Calculated properties

When Pb2SnS3 (space group Pmmn) is calculated with HSE06, the lattice constant a is 4.186 Å, the unit-cell edge length b is 12.55 Å, the c lattice constant is 6.138 Å, the theoretical density is 6.483 g/cm3, the mean nearest-neighbour distance is 2.709 Å and the shortest interatomic distance is 2.576 Å.
When the (10-11) facet of Na2Li2PbSb2 (space group R-3m) (8.4 Å thin film) is calculated with HISS+SOC, the IP is 3.98 eV.
When a neutral mercury antisite on the zinc site (HgZn) (site 1 of 3) in CdHg3Zn3Te7 (space group R3m) (42-atom simulation cell) is calculated with HSE06, the mean radial displacement of the defect's first coordination shell (positive outward) is 0.133 Å and the largest displacement magnitude among host-lattice atoms is 0.164 Å.
When the (11-20) surface of Ca2AsI (space group R-3m) (10.8 Å film) is calculated with r²SCAN+rVV10, the EA is 2.42 eV.
We ran PBEsol on Ga substituting for B in Y2Ru2BSi2 (space group C2/m) (1 in 4) and found that its electronic density of states near the Fermi level (within about 0.4 eV) is 0.469 states/eV per atom.
When a two-dimensional crystal of tantalum triselenide (TaSe3) (space group P2_1/m) (layer count 1) is calculated with r²SCAN+D3(BJ), the cleaving energy is 0.45 J/m^2.
When the (110) facet of MoCr (space group Pm-3m) (10.5 Å thin film) is calculated with PBEsol, the surface formation energy is 3.23 J/m^2.
We ran HSE06 on the (110) facet of chalcopyrite CdSiSb2 (9.0 Å thin film) and found that its EA is 4.28 eV.
We ran PBEsol on Ni2Si (space group Fm-3m) and found that its electronic density of states near the Fermi level (within about 0.2 eV) is 0.685 states/eV per atom and its average band velocity magnitude at EF is 4.385 10⁵ m/s.
We ran PBEsol on GeSi8C (space group Cm) and found that its electronic density of states near the Fermi level (within about 0.4 eV) is 0.095 states/eV per atom.
When neutral argon at an interstitial site (Ar_i) in Cs3K2AuAs2 (space group R-3m) (32-atom simulation cell) is calculated with HSEsol+SOC, the calculated max. energy gap near EF is 1.290 eV and the calculated occupied-unoccupied gap is 1.290 eV.
When LaYbH2O4 (space group Pm) is calculated with r2SCAN, the average volume per atom is 11.7 Å³ per atom.